Calculations on a Cl atom (in CH4Cl2HfN; bonded to Hf; one of 2 alike) of the adsorbed product of the step O-HfCl3* + MeNH2 → O-HfCl2(NHMe)* + HCl (earlier: HfCl4 binds at O-H and loses Cl as HCl) on OH-terminated α-cristobalite SiO2(101) bearing 4.9 single Si–OH groups per square nanometer (areal coverage of 0.61 per square nanometer) with PBEsol ΔSCF on r²SCAN+rVV10 geometries (remark: not checked against measurements; the product may have lower forms) yield a core-level Cl 2p3/2 binding-energy shift (relative to Cl bonded to Hf in gaseous HfCl4) of -1.39 eV.

Calculations on B2H6 on a distorted clean cubic TaN(100) surface (molecularly adsorbed at 0.65 per nm²) with rev-vdW-DF2 (remark: the thin slab distorts; the surface is metastable, as it has a lower form; at best metastable, as a reacted form is lower in r2SCAN+rVV10) yield a shortest bond from adsorbate H to surface Ta of 2.08 Å.

With PBE0-D3(BJ), we obtain for the gas-phase reaction CH2Br2 → CH2Br + Br a C-Br distance to the leaving ligand in the reactant of 1.920 Å, a total Wiberg-Mayer bond order to the leaving ligand of 1.01, a relaxed force constant of the bond that breaks of 256 N/m, a Bader charge on the leaving ligand in the reactant of -0.09 e and an electronic dissociation energy to unrelaxed fragments of 316 kJ/mol.

With harmonic transition-state theory on RPBE//rev-vdW-DF2, we obtain for the reaction Ir(cyclo[CCH2CH2CHCHCH2CH2CH])(MeCp)* → Ir(MeCp)* + cyclo[CCH2CH2CHCHCH2CH2CH]* on Ir(111) precovered with 5.0 O per nm² (in-plane cell area 1.61 nm²) (remark: only an estimate, as no saddle converged) a log10 of the forward rate constant in s⁻¹ (200 °C) of -8.5, a log10 of the forward rate constant in s⁻¹ (300 °C) of -4.7, a log10 of the forward rate constant in s⁻¹ (400 °C) of -2.0 and a log10 of the backward rate constant in s⁻¹ (300 °C, per site at unit coverages) of -14.0.

With PBEsol, we obtain for TiO2 in the rutile structure with Ti partially replaced by In and W (2 and 1, respectively, in 8 formula units) (lowest-energy config. found, stress = 0, s.g. Imm2) (remark: not checked against measurements) a lowest zone-center optical phonon (24-atom cell, no LO-TO splitting) of 45 cm-1 and a highest zone-center optical phonon (24-atom cell, no LO-TO splitting) of 876 cm-1.

Calculations on the K + Hg system (two neutral atoms in free space) (lowest state found, V(r)/(Z_1Z_2e²/4πε_0r)) with scalar-relativistic r²SCAN (remark: not checked against measurements) yield a screening function (1.3 Å apart) of 0.00307, a screening function (1.4 Å apart) of 0.00229, a screening function (1.5 Å apart) of 0.00172, a screening function (1.6 Å apart) of 0.00131, a screening function (1.8 Å apart) of 0.000772 and a screening function (2 Å apart) of 0.000469.

Calculations on gaseous RhHCl2 (name: dichlorohydridorhodium) with ωB97X-D3(BJ) (remark: a ground state's spin is unsure) yield a zero-point energy of 0.239 eV.

Calculations on the gas-phase dissociative ionization e⁻ + SnCl3(OtBu) → SnCl2(OtBu) + Cl⁺ + 2 e⁻ with ωB97M-V//ωB97X-D3(BJ) (remark: not checked against measurements) yield a thermochemical threshold energy at 0 K of 16.61 eV.

Calculations on the etch step (*F)3(*O)2(*OH)ZrF → the surface without it + ZrF4(g) (ZrF4 leaving; once the site has reacted with 4 HF) on bare monoclinic ZrO2(-111) (1.33 nm² cell) with RPBE//r²SCAN+rVV10 (remark: not checked against measurements) yield a reaction energy (to the separated products) of 0.68 eV.

Calculations on H⁻ formation from gaseous TaH3 by electron-induced ion-pair dissociation, leaving TaH2⁺ with CCSD(T)//ωB97X-D3(BJ) (remark: not checked against measurements) yield a thermochemical threshold energy at 0 K of 9.83 eV.

With r2SCAN, we obtain for a Zn atom (bonded to 5 O; 3.39 Å from the defect) at interstitial H (charge -1; as H on metal; nearest metals Ga at 1.6 Å, Ga at 2.3 Å, Zn at 2.6 Å, Zn at 3.1 Å and Zn at 3.3 Å) in amorphous mixed oxide of indium, gallium and zinc in the atomic proportions 1:3:6 (remark: such values missed their lab check; a learned potential made the glass; usually not the lowest form at this charge; the sign means little, as η is near 1) a quadrupole coupling C_Q of ⁶⁷Zn of 13.7 MHz and a field-gradient asymmetry η of 0.93.

With r²SCAN+rVV10, we obtain for a free-standing (-201) nanosheet of β-Ga2O3 (C2/m) containing 6 layers of cations (indexed on a 12.2 × 3.0 × 5.8 Å cell, 2×1 cell, with 2 × (O replaced by NH) on each face per 45 Å² cell) (remark: not checked against measurements) a spacing between cation layers 1 and 2 (counted from the surface, mean of both faces) of 1.365 Å, a spacing between cation layers 2 and 3 (counted from the surface, mean of both faces) of 3.026 Å and a spacing between cation layers 3 and 4 (counted from the surface, mean of both faces) of 1.834 Å.

Calculations on Si in place of Al at the 180° domain wall on (21-30) in wurtzite AlN (an IDB* with a kink every 2½ cells, whose step moves those kinks, charge +1, one defect per 123 Å² of wall) with LDA on r²SCAN+rVV10 geometries (remark: not checked against measurements) yield a barrier for the same area of wall without the defect of 1.448 eV.

Calculations on an additional Cl atom in a-Ti42Si8N50 (in one cell, at the most stable site, with nearby atoms Ti 2.45, Ti 2.47, Ti 2.49, N 2.73, N 2.75, N 2.77, Ti 3.01 Å away, without zero-point energy) with PBEsol on rescaled r²SCAN geometries (remark: not checked against measurements; a most stable site has a host atom moved to another place, and a lower one may have been missed; a learned potential made the glass) yield a solution energy at the most stable site (per atom, from Cl2 gas) of -1.29 eV.

Calculations on Mg/Ta co-substituted wurtzite AlN with cation-site fractions of 25% Mg and 12.5% Ta ((0001) film, equibiaxial strain +3%, one SQS realization, cell contents Al30Mg12Ta6N48) with r²SCAN+rVV10 yield an effective coordination number of N of 3.8 and a mean bond length of N of 1.953 Å.

With ωB97M-V//ωB97X-D3(BJ), we obtain for F atom loss from gas-phase CH3CHF⁻ to give CH3CH⁻ (parent molecule: 1-fluoroethyl radical) (remark: not checked against measurements) a dissociation energy at 0 K of 4.97 eV.

With HSE06 on r²SCAN geometries, we obtain for an In atom (neighbours O at 2.09, 2.14, 2.17, 2.19 and 2.21 Å; nearest metal Ga at 3.12 Å; 2.58 Å from the defect) at an O vacancy (charge +1; the missing O was bonded to 1 In and 2 Ga; nearest metals Ga at 1.9 Å, In at 2.6 Å, Ga at 2.8 Å, In at 3.2 Å and Ga at 3.5 Å) in amorphous mixed oxide of indium, gallium and zinc in the atomic proportions 2:3:1 (remark: a learned potential made the glass; it may ionize in a larger cell; this form is never the stable one in HSE06) a net s spin on the atom (in its PAW sphere) of 0.012 electrons, a net p spin on the atom (in its PAW sphere) of 0.007 electrons and a net d spin on the atom (in its PAW sphere) of 0.003 electrons.

With HSE06, we obtain for interstitial Cr in rhombohedral BaTiO3 (remark: this charge state isn't settled) a distance from the Cr atom to its nearest neighbour, O (charge +6) of 1.59 Å, a distance from the Cr atom to its nearest neighbour, O (charge +5) of 1.58 Å, a distance from the Cr atom to its nearest neighbour, O (charge +3) of 1.86 Å and a distance from the Cr atom to its nearest neighbour, O (charge +2) of 1.95 Å.

With PBE0-D3(BJ)//ωB97X-D3(BJ), we obtain for the gas-phase dissociative electron attachment e⁻ + WCp(CO) → WCp⁻ + CO (remark: not checked against measurements; a ground state's spin is unsure) a thermochemical threshold energy at 0 K of 1.89 eV.

Calculations on a full inhibitor layer of CF3COOH (bound by CF3COOH → C2OF3* + O* + ½ H2) on W (110), bare (1.48 nm² periodic slab, molecular surface concentration 3.4 nm⁻²) with rev-vdW-DF2//r²SCAN+rVV10 (remark: r2SCAN+rVV10 missed its lab check on layers' densities and losses; the first product reacted further) yield a mean reaction energy per molecule of -3.75 eV and a reaction energy of putting back the most weakly held molecule of -3.21 eV.

Calculations on V_O near the a-SiO2/a-InGaZnO4 interface, model 2 (interface 2, depth 1.8 Å into a-SiO2, CN(In) = 1, CN(Si) = 1, Fermi energy at the a-InGaZnO4 VBM, molecular O2 as reference) with HSE06 (remark: one site in one model; not converged with the cell's size; not checked against measurements) yield a formation energy (charge +2) of -1.17 eV.

Calculations on the Be + Ne system (two neutral atoms in free space) (lowest-energy electronic solution found, vs. two non-interacting atoms) with scalar-relativistic CCSD(T) (remark: not checked against measurements) yield an interaction energy (0.25 Å apart) of 638.8 eV, an interaction energy (0.3 Å apart) of 440.2 eV, an interaction energy (0.35 Å apart) of 323.0 eV, an interaction energy (0.4 Å apart) of 248.9 eV, an interaction energy (0.45 Å apart) of 192.6 eV and an interaction energy (0.5 Å apart) of 145.9 eV.

With B2GP-PLYP-D3(BJ)//ωB97X-D3(BJ), we obtain for gaseous TaH2F (name: fluorodihydridotantalum) (remark: the singlet is spin-contaminated, so the true gap is probably about twice this) an electronic energy of the singlet relative to the triplet of 0.20 eV.

Calculations on N on O's site next to a vacancy of O in monoclinic HfO2 in P21/c (in its lowest form at each charge) with r2SCAN (remark: not checked against measurements) yield a lowest principal value of the elastic dipole (positive if it expands the crystal) (charge +1, Fermi level at the valence band top) of -3.0 eV, a middle principal value of the elastic dipole (positive if it expands the crystal) (charge +1, Fermi level at the valence band top) of 2.1 eV and a highest principal value of the elastic dipole (positive if it expands the crystal) (charge +1, Fermi level at the valence band top) of 3.6 eV.

Calculations on the aqueous conversion of [Mn(C3H4N2)(H2O)5]²⁺ (octahedral, sextet, ligand bound by 1 ring N, protonated at ring N) to [Mn(C3H4N2)(H2O)6]²⁺ (pentagonal bipyramidal, sextet, ligand bound by 1 ring N, protonated at ring N) (balanced by liquid water; ligand, in any protonation state: imidazole) with PBE0-D3(BJ)/SMD//B3LYP-D4 with no outer waters (remark: not checked against measurements) yield a standard Gibbs energy change at 25 °C of 18.7 kJ/mol.

Calculations on an isolated pair of neutral Mg and Ca atoms (lowest electronic state found, relative to the separate atoms) with scalar-relativistic Hartree-Fock (remark: not checked against measurements) yield an interaction energy (0.125 Å apart) of 11927.0 eV, an interaction energy (0.15 Å apart) of 8700.2 eV, an interaction energy (0.2 Å apart) of 5019.4 eV, an interaction energy (0.25 Å apart) of 3150.5 eV, an interaction energy (0.3 Å apart) of 2130.1 eV and an interaction energy (0.35 Å apart) of 1533.3 eV.

With PBEsol on HSE06 geometries, we obtain for a vacant Sn site in rutile SnO2 in P4_2/mnm (charge -2, spin 1, about Ci symmetry, nucleus: Sn with 6 O at 2.04 to 2.07 Å, 3.96 Å from the atom with the most spin, mean of 2 alike) (remark: this charge is never the stable one; the isotropic part lacks core polarization) an isotropic ¹¹⁹Sn hyperfine coupling a of 15.5 MHz and an axial ¹¹⁹Sn hyperfine coupling b (A∥ = a + 2b) of -0.23 MHz.

Calculations on the aqueous oxidation of the Si-C bond of Si(OH)3-CH2SiH3 (a cluster model of SiC or SiCO) by HO2⁻ (explicit solvation by 3 extra waters, 1 molar etchant, oxidation in more than one elementary step) with ωB97M-V/SMD//B3LYP-D4 (remark: this method missed its lab check) yield an electronic energy of the reactant complex relative to the separated reactants of -74.5 kJ/mol, an electronic energy of the first transition state relative to the separated reactants (Si-O forms) of -38.7 kJ/mol, an electronic energy of the intermediate relative to the separated reactants (adduct) of -55.7 kJ/mol and an electronic energy of the product complex relative to the separated reactants of -388.1 kJ/mol.

With r²SCAN+rVV10, we obtain for aluminum-doped tetragonal HfO2 (P42/nmc), 6.25% of cation sites, with O vacancies on 1.56% (compensating) plus 3.12% (uncompensated) of O sites (stress-free, Hf30Al2O61 SQS supercell, one configuration) (remark: the tetragonal cell is distorted, and is tetragonal only on average) a volume per cation site of 32.64 Å³.

Calculations on the rupture of the Si–N linkage upon NH2O⁻ attack on Si(NH2)3–NHSiH3 (a molecular model of silicon nitride) in aqueous media (3 added explicit waters, c(etchant) = 1 mol/L, along the associative path) with PBE0-D3(BJ)/SMD//B3LYP-D4 (remark: this method missed its lab check; ωB97M-V's Si-N barriers are far below those from measured etch rates) yield a Gibbs energy barrier at 25 °C (largest rise from the reactants or any minimum reached first) of 61.2 kJ/mol and a log10 of the Eyring rate per bond in s⁻¹ (25 °C, 1 mol/L of etchant) of 2.1.

With RPBE on rescaled rev-vdW-DF2 geometries, we obtain for interstitial fluorine just below the silicon-terminated (111) surface of C54-phase TiSi2 (axes a < b < c, the most weakly bound atom of an adsorbed layer of 4.4 F atoms/nm² (3 per cell), with the others left on the surface, most stable site up to 2.15 Å deep) (remark: the same calculation in rev-vdW-DF2 missed its lab check on pure metals; the clean surface is partly reconstructed; reference state: metastable, as a structure with another adatom moved lies lower) an energy relative to F on the surface of 3.18 eV.

Calculations on a Zn atom (with a share of the trapped electrons; neighbours O at 1.95 and 2.18 Å; H at 1.97 Å; nearest metal In at 2.61 Å; 1.47 Å from the defect) at an O vacancy holding one H (charge -1; as H on metal; the missing O was bonded to 1 In, 1 Ga and 1 Zn; nearest metals Zn at 1.5 Å, Ga at 1.9 Å, In at 2.2 Å, Zn at 2.7 Å and In at 3.1 Å) in amorphous InGaZnO4 of low density (5.24 g/cm³) with r²SCAN ΔSCF (remark: not checked against measurements; a learned potential made the glass; metals trap two of the electrons, and in HSE06 such forms are almost never as stable as charge +1; without the cell's charged background, about 0.2 eV higher per unit of positive charge) yield a core-level Zn 2p binding-energy shift (relative to its element's mean in the defect-free film) of 0.62 eV.